DFT results

DFT-PBEsol predicts that Pb at the In position in a sheet of InSbSe3 (14.3% Pb doping) (remark: doubtful) has an IP of 5.24 eV.

SG4 predicts that a neutral vacant Sc site in Cu3Au-type ScIr3 (32-atom supercell) has a density of states within about 0.4 eV of the Fermi energy of 0.957 states/eV per atom.